DFT results

At the r²SCAN on HSE06 geometries level, Ge on Si's site next to Zn on Si's site in diamond cubic Si (Fd-3m) (charge +1, spin 3/2, about C3v symmetry, nucleus: Si with 4 Si at 2.36 Å, 5.95 Å from the atom with the most spin, mean of 6 alike) (remark: the ground state is unsure; probably depends on the cell's size; sensitive to the k-mesh; the isotropic part lacks core polarization) shows an isotropic ²⁹Si hyperfine coupling a of -3.70 MHz and an axial ²⁹Si hyperfine coupling b (A∥ = a + 2b) of -1.42 MHz.